Simulation summary

Within r2SCAN, trigonal Fr$_{3}$PbHg$_{2}$F$_{9}$ [No. 164] is found to have an energy separation between the two highest valence bands of 1.45 eV.
monoclinic K$_{3}$YAc$_{2}$O$_{6}$ [No. 12] was studied in r2SCAN, where its calculated lowest direct bandgap equals 3.90 eV and its calculated band gap with SOC equals 3.71 eV.